Simulation summary

pyrochlore Bi$_2$Ru$_2$O$_7$
functional: DFT (PBEsol)
net magnetization: 0.0 μB/atom

triclinic bismuth titanium niobium oxide BiTiNbO$_6$ (P1)
functional: DFT (r2SCAN)
net magnetization: 0.0 μB/atom

orthorhombic La$_4$CoSn$_8$ intermetallic (Pmm2)
functional: DFT (r2SCAN)
net magnetization: 0.0 μB/atom

Nd2Co2SiC (Immm)
functional: DFT (r2SCAN)
remark: 4f moments left out
net magnetization: 0.0 μB/atom

monoclinic zinc aluminum sulfide Zn$_2$Al$_2$S$_5$ (P2$_1$)
functional: hybrid DFT (HSE06)
net magnetization: 0.0 μB/atom

spinel Mg$_2$GeO$_4$
functional: DFT (r2SCAN)
net magnetization: 0.0 μB/atom

orthorhombic MgCd$_2$Se$_2$S (Cmc2$_1$)
functional: r²SCAN+rVV10
net magnetization: 0.0 μB/atom

Bi2Te3-type In$_2$Te$_3$
functional: optB86b-vdW
net magnetization: 0.0 μB/atom

cubic perovskite SrSiO$_3$
functional: DFT (r2SCAN)
net magnetization: 0.0 μB/atom

GeSi7O16 (P3121)
functional: DFT (r2SCAN)
net magnetization: 0.0 μB/atom

double perovskite Sr$_2$NiUO$_6$
functional: r²SCAN+U
remark: the magnetic order is undecided
net magnetization: 0.0 μB/atom

monoclinic calcium tantalum molybdenum oxide Ca$_2$TaMoO$_6$ (P2$_1$/c)
functional: r²SCAN+U
net magnetization: 0.0 μB/atom

cubic PmMgIn$_2$ intermetallic (Fm$\bar{3}$m)
functional: r²SCAN+rVV10
remark: 4f moments left out
net magnetization: 0.0 μB/atom

LaLuAl4 (F-43m)
functional: r²SCAN+rVV10
net magnetization: 0.0 μB/atom

tetragonal bismuth gallium selenide BiGa$_2$Se$_4$ (P4/nnc)
functional: r²SCAN+rVV10
net magnetization: 0.0 μB/atom

hexagonal LiEuSn intermetallic (P$\bar{6}$m2)
functional: DFT (r2SCAN)
remark: the magnetic order is undecided
net magnetization: 0.0 μB/atom